First-principles data

Q: What does DFT-LDA give for Hf0.5Zr0.5O2 + 6.25 at.% Ga (cation basis), orthorhombic Pbca, antipolar, with 1.56% of O sites empty to balance the dopant charge (epitaxially strained to the (111) plane of the polar phase at -1% biaxial strain, in its own lowest-energy orientation, single Hf15Zr15Ga2O63 SQS) (remark: not checked against measurements)?
A: The ΔE vs. polar Pca21 film is -6.0 meV per formula unit.